Calculated properties

isolated Ta adatom on Au(111)
functional: transition-state theory on RPBE
remark: the same calculation in r2SCAN+rVV10 missed its lab check on barriers; the adatom is metastable, as it's lower once it enters or rearranges the surface; the prefactor is assumed, and may be tenfold off; only a scale, as the barrier is under 3 kT
site-to-site jump frequency per path along the easiest direction at 25 °C: 1.5e+12 s⁻¹
site-to-site jump frequency per path along the easiest direction at 100 °C: 2.5e+12 s⁻¹
site-to-site jump frequency per path along the easiest direction at 250 °C: 4.9e+12 s⁻¹
site-to-site jump frequency per path along the easiest direction at 400 °C: 7.5e+12 s⁻¹

a-InGaZnO (In:Ga:Zn = 3:1:1), Ga atom (bonded to 4 O; 3.98 Å from the defect) at an O vacancy with one H 3.4 Å away (charge -1; as H on metal; the missing O was bonded to 2 In, 1 Ga and 1 Zn; the metals nearest to the vacant site are In at 1.9 Å, In at 1.9 Å, In at 2.5 Å, Zn at 2.5 Å and Ga at 3.3 Å)
functional: HSE06 on r2SCAN geometries
remark: such values missed their lab check; a learned potential made the glass; metals trap two of the electrons, and in HSE06 such forms are almost never as stable as charge +1; the sign means little, as η is near 1
⁷¹Ga quadrupolar coupling constant C_Q: 10.8 MHz

ordered Ga₀.₈₇₅Al₀.₁₂₅As (space group F4̄3m, #216), Ir-on-Ga substitution (IrGa), an ordered alloy, on the 4a site with 4 As neighbours at a mean 2.46 Å
functional: r²SCAN
Bader charge on Ir for defect charge state q = +2: -0.22 e
Bader charge on Ir for defect charge state q = +1: -0.24 e
Bader charge on Ir for defect charge state q = 0: -0.30 e
Bader charge on Ir for defect charge state q = -1: -0.35 e

RuAl (space group Pm-3m), C-H pair (interstitial C and interstitial H), CsCl type structure, 108-site supercell, 2.37 Å apart, sharing 2 host neighbours, C beside 2 Al and 4 Ru, H beside 2 Ru and 2 Al
functional: PBEsol on rescaled r2SCAN geometries
remark: not checked against measurements
binding energy Eb (positive values indicate an attractive interaction): -0.028 eV

amorphous Si₃N₄ slab with 4.3 F/nm² and 4.3 NH/nm² on its surface, surface Si atom (bonded to 3 N, and to C of the adsorbate; 2.2 Å below the adsorbate-free surface's top heavy atom) beside reacted CO (inserted into a surface Si-N bond), coverage 0.86 per nm²
functional: r2SCAN+rVV10
remark: one small patch, and a learned potential made the glass; the surface is metastable, as it has a lower form; other products may be lower
minimum bond distance r_min(Si–N): 1.70 Å
d_max(Si–N): 1.72 Å
Si–C bond length to the adsorbate: 1.90 Å

a-InZnO (In:Zn = 1:5), O atom (bonded to 4 Zn at 1.97 to 2.00 Å), defect-free, quenched sample 5
functional: LAK on r2SCAN geometries
remark: such values missed their lab check; a learned potential made the glass; the sign means little, as η is near 1
¹⁷O quadrupole coupling C_Q (eQV_zz/h): 2.05 MHz

a-InGaZnO (In:Ga:Zn = 1:2:1), O atom (bonded to 2 Ga and 1 Zn; 2.99 Å from the defect) at interstitial H (charge -1; as H on metal; nearest metals Ga at 1.6 Å, Ga at 2.7 Å, Ga at 2.9 Å, Zn at 3.2 Å and Zn at 3.4 Å)
functional: HSE06 on r2SCAN geometries
remark: such values missed their lab check; a learned potential made the glass; usually not the lowest form at this charge
¹⁷O quadrupole coupling C_Q (eQV_zz/h): 4.37 MHz

Ge (germanium), substitutional Pd dopant (PdGe), in its lowest form at each charge
functional: HSE06
remark: the spin is unsure
formation energy relative to the unstrained crystal at -1.5% hydrostatic volume strain, charge -1, Fermi energy at the valence band edge: -6 meV
formation energy relative to the unstrained crystal at +1.5% hydrostatic volume strain, charge -1, Fermi energy at the valence band edge: 3 meV
strain-induced change in formation energy of the defect in charge state -1 with the Fermi level at the valence band maximum, most favourable orientation, (001) biaxial strain of -2%: -331 meV
strain-induced change in formation energy of the defect in charge state -1 with the Fermi level at the valence band maximum, most favourable orientation, (001) biaxial strain of +2%: -384 meV
formation energy at -1% strain under [110] uniaxial stress relative to the unstrained crystal, charge state -1, energetically most favourable orientation, Fermi level at the valence band maximum: -122 meV
formation energy at +1% strain under [110] uniaxial stress relative to the unstrained crystal, charge state -1, energetically most favourable orientation, Fermi level at the valence band maximum: -140 meV

hydroxylated monoclinic ZrO₂(1̄11) slab carrying 2.3 terminal OH groups, 2.3 bridging OH groups and 2.3 H₂O molecules per square nanometer of surface, C atom (in C9H24HfN3; bonded to 3 H and N; one of 3 alike) of the adsorbed product of the step O-H* + Hf(NEtMe)4 → O-Hf(NEtMe)3* + HNEtMe, coverage 0.75 per nm²
functional: PBEsol ΔSCF on r2SCAN+rVV10 geometries
remark: not checked against measurements; the product may have lower forms
core-level C 1s binding-energy shift relative to C bonded to 3 H and N in gaseous Hf(NEtMe)4, a mean over 4 such atoms: -0.70 eV

α-cristobalite SiO2(101) with 4.9 single silanols per nm², reaction O-AlMe(OiPr)* + H2 → O-AlH(OiPr)* + CH4 (co-reactant's ligand exchange; following O-H* + AlMe2(OiPr) → O-AlMe(OiPr)* + CH4; the grafted Al is bonded to one O and one OH of the surface), 1.63 nm² cell
functional: r2SCAN+rVV10
ZPE contribution to Ea (from the adsorbed state): 0.08 eV
zero-point energy correction to the transition-state energy relative to the separated reactants: 0.13 eV
ZPE(adsorbed pre-reaction complex) − ZPE(separated reactants): 0.05 eV
ZPE contribution to ΔE_rxn (separated products relative to separated reactants): 0.18 eV

zb-GaN:Li,P with Li on 8.33% and P on 8.33% of cation sites, stress-free, one quasi-random Ga40Li4P4N48 cell
functional: LDA
remark: not checked against measurements
total energy difference with respect to the wurtzite phase: -63.8 meV per formula unit

alpha-aluminum(III) oxide (space group R3̄c, #167), Nb-on-Al substitution (NbAl), charge 0, spin 1, about C3 symmetry, nucleus: Al with 6 O at 1.84 to 1.97 Å, 2.86 Å from the atom with the most spin, mean of 3 alike
functional: DD-PBE0 on HSE06 geometries
²⁷Al CQ: -2.19 MHz
net unpaired spin inside the atomic Voronoi polyhedron: 0.004 electrons

clean AlN(101̄0) surface, ordered monolayer of the phosphonic acid C12H11O3P (R-PO(OH)2 → RPO3H* + H*, R = biphenyl-4-yl, H* on a surface anion)
functional: r2SCAN+rVV10 on rev-vdW-DF2 geometries
remark: not checked against measurements; a small difference, which magnifies errors; at one density or more, protons moved, so the layer isn't quite the equation's product
reaction energy ΔEr per molecule inserted into the monolayer (from 2.59 to 3.24 molecules/nm², negative if downhill): -8.5 eV

ordered Ga₀.₅Al₀.₅Sb (space group P4̄m2, #115), Ba-on-Ga substitution (BaGa), an ordered alloy
functional: DD-RSH-CAM
distance between Ba and its nearest neighbor Sb in the 0 charge state: 3.20 Å
displacement of Ba from the lattice site in charge state 0: 1.17 Å
distance between Ba and its nearest neighbor Sb in the -1 charge state: 3.18 Å
displacement of Ba from the lattice site in charge state -1: 1.30 Å

HCOO adsorbed on Mo(321) precovered with 1.2 PhEt per nm², 1.67 nm² cell, PhEt: ethylbenzene
functional: r2SCAN+rVV10//rev-vdW-DF2
remark: the same calculation in rev-vdW-DF2 missed its lab check on clean surfaces; the clean surface's cell may differ in width
shift in adsorption energy vs. the clean surface (positive if weaker): 0.02 eV

ordered In₀.₇₅Al₀.₂₅As (space group P4̄3m, #215), K-on-Al substitution (KAl), an ordered alloy
functional: HSE06
remark: a charge may not be stable
zero-phonon line for hole capture in charge state -1: 0.52 eV
reorganization energy for hole capture by the q = -1 defect: 0.50 eV
classical barrier for nonradiative hole capture in charge state -1: 0.00 eV

SnO₂ with an amorphous structure, one He atom, at one cell's lowest site, centred 2.7 Å from the nearest atom of the undisturbed glass, closest contact He to O 2.71 Å, at rest
functional: r2SCAN+rVV10
remark: a learned potential made the glass
atoms-in-molecules (AIM) charge on helium: -0.02 e
maximum atomic displacement of the glass: 0.02 Å
ΔE_strain of the amorphous host: 0.00 eV

TS1 for aqueous acid hydrolysis of the Si-N bond in the silicon nitride cluster Si(OH)₃-NHSi(NH₂)₃ with H₃O⁺, 3 further explicit waters, etchant at 1 mol/L, associative path; at this point: Si-O forms
functional: B3LYP-D4/C-PCM
internuclear distance of the scissile Si–N bond to the leaving group: 1.888 Å
imaginary frequency magnitude: 136 1/cm
incipient Si–O bond length: 2.374 Å
∠(incoming group···central atom–leaving group): 174 deg

PtF₃* → PtF₂* + F* on Pt(111)
functional: r2SCAN+rVV10//rev-vdW-DF2
remark: the same calculation in rev-vdW-DF2 missed its lab check
activation energy from the adsorbed reactant: 0.87 eV

diamond cubic Si (space group Fd-3m), In on Si's site next to interstitial Li, charge 0, C3v symmetry
functional: PBEsol at r2SCAN's lattice
Li–Si separation averaged over 3 neighbours of the defect's lithium atom (64-site supercell, single-k-point sampling): 2.482 Å

sphalerite (zinc monosulfide), interstitial Au (Auᵢ)
functional: HSE06
remark: a lower state may be missing; this method missed its lab check
highest stable charge state: 1 e
lowest stable charge state q: -1 e

bare GaN(10-10), ordered monolayer of the phosphonic acid C10H6F17O3P (R-PO(OH)2 → RPO3H* + H*, R = 1H,1H,2H,2H-perfluorodecyl, H* on a surface anion), 2.43 molecules per nm², 2 per cell
functional: optB88-vdW on rev-vdW-DF2 geometries
remark: not checked against measurements; protons moved, so the layer isn't quite the equation's product
per-molecule reaction energy ΔEr (from the uncoated surface and gaseous reactant, ΔEr < 0 favorable): -6.34 eV

the gas-phase dissociative ionization e⁻ + SbCl2(OtBu) → SbCl(OtBu) + Cl⁺ + 2 e⁻
functional: r2SCAN-D4//ωB97X-D3(BJ)
remark: not checked against measurements
thermochemical reaction threshold ΔE(0 K): 16.54 eV

glassy InGaZnO₄, O atom (bonded to 1 In, 2 Ga and 1 Zn; 2.99 Å from the defect) at an O vacancy holding one H (charge -1; as H on metal; the missing O was bonded to 1 In, 1 Ga and 1 Zn; nearest metals Ga at 1.7 Å, Zn at 1.7 Å, In at 2.4 Å, Ga at 2.6 Å and In at 2.9 Å)
functional: LAK on r2SCAN geometries
remark: such values missed their lab check; a learned potential made the glass; it may ionize in a larger cell; metals trap two of the electrons, and in HSE06 such forms are almost never as stable as charge +1
¹⁷O quadrupole coupling C_Q (eQV_zz/h): 2.40 MHz

Zn₂SnO₄ (P₄₁₂₂) with substitutional Ge_Zn on 3.12% of Zn sites, 7.7×10²⁰ /cm³, periodic array of neutral dopants, site beside 6 O, at the undoped r2SCAN lattice, site symmetry 2, no spin-orbit coupling
functional: TASK on r2SCAN geometries
remark: the same calculation in HSE06 missed its lab check; another form is close in energy, and other methods may prefer it
electron optical mass parallel to c for the rigid-band host at equal carrier concentration: 0.482 m0
optical effective mass normal to c of the undoped host at the same electron density in the rigid-band approximation: 0.489 m0

(111) face of bare nickel, ordered monolayer of the amine C8H19N (R-NH2 → RNH2*, R = octyl), 5.5 molecules per nm², 2 per cell
functional: r2SCAN+rVV10 on rev-vdW-DF2 geometries
remark: not checked against measurements; not every molecule is bonded to the surface
per-molecule reaction energy ΔEr (from the uncoated surface and gaseous reactant, ΔEr < 0 favorable): -1.44 eV

O vacancy near the interface of SiO₂ on the polar faces of Al₀.₂₅Ga₀.₇₅N, 5.9 Å into the amorphous SiO2 from interface 1, the metal face, (0001), of Al0.25Ga0.75N against SiO2, total charge +1, reaction: among the atoms of Si-H-Si, a step that breaks O-Si and Si-H and forms Ga-O and O-H
functional: r²SCAN
remark: one path at one site in one model; a more direct path may be much lower; may include a change elsewhere in the stack; not checked against measurements
forward energy barrier: 3.73 eV
reverse barrier: 0.51 eV

monoclinic gallium sesquioxide, Hf-on-Ga substitution adjacent to a Ga vacancy (HfGa–VGa), charge -1, spin 1/2, on the Ga site with 4 O at a mean 1.84 Å and the Ga site with 4 O at a mean 1.84 Å, about Cs symmetry, nucleus: O with 2 Ga at 1.98 to 1.99 Å, with the most spin
functional: HSE06
remark: this charge is never the stable one
¹⁷O isotropic hyperfine coupling constant: -45.8 MHz
¹⁷O anisotropic hfi parameter (A∥ − a)/2: -135 MHz
¹⁷O nuclear quadrupole coupling e²Qq/h: -14.7 MHz
asymmetry parameter η: 0.30
net unpaired spin inside the atomic Voronoi polyhedron: 0.934 electrons
Ns↑ − Ns↓ in the atom's PAW sphere: 0.013 electrons

Ta (elemental tantalum) (space group P4₂/mnm, #136), diffusion of interstitial S, at the highest saddle for diffusion in three dimensions, S next to 7 Ta, host Ta displaced off the lattice sites
functional: r²SCAN
shortest S-Ta interatomic distance: 2.22 Å
off-center displacement of S from the vacancy at the nearest ideal Ta site: 1.47 Å
jump length of S: 1.84 Å

LaAlO₃ with an amorphous structure, reaction Al-O + H2S → Al-SH + H-O of one molecule with one Al-O bond, at one 1.73 Å bond picked for a low transition state, with the attacked Al bonded to 4 O, and the leaving O to 2 Al and 1 La at angles of 114° and 138° to the bond
functional: rev-vdW-DF2 on r2SCAN+rVV10 geometries
remark: barely checked against measurements; a learned potential made the glass; other bonds change too; probably about 0.2 eV too low, to judge by coupled cluster on molecules; the search is unsure in glasses with a metal; the attacked bond doesn't fully break; includes a lasting rearrangement of the glass
transition-state energy relative to the gas-phase molecule and pristine glass: 1.14 eV

interstitial hydrogen near the GeO₂/Ge(001) heterointerface, 0.3 Å into the amorphous GeO2 from interface 2, bonded to 1 O at charge +1, bonded to 1 Ge at charge -1
functional: HSE06
remark: one site in one model
M_tot (spin) for charge state +1: 0.00 μB
nearest-neighbor distance of the H atom, to O, charge state +1: 0.967 Å
intrinsic atomic orbital (IAO) partial charge of H in charge state +1: 0.41 e

CoSi (cobalt monosilicide) (space group P2₁3, #198), free-standing (111) slab, 0.76 nm thick,, 12 atomic layers, unlike faces with the top one Co-terminated and cut 0.71 Å above the next Si layer, with 3 Cl atoms/nm² adsorbed in an ordered layer on the top face, 300 K, current along [10-1]
functional: PBEsol on rescaled r2SCAN geometries
remark: not checked against measurements; functionals differ widely on its moments
width-normalised ballistic conductance for a chemical potential shift of -0.2 eV: 2.94 G₀/nm
width-normalised ballistic conductance for a chemical potential shift of -0.1 eV: 2.90 G₀/nm
width-normalised ballistic conductance for a chemical potential shift of +0.1 eV: 2.66 G₀/nm
width-normalised ballistic conductance for a chemical potential shift of +0.2 eV: 2.89 G₀/nm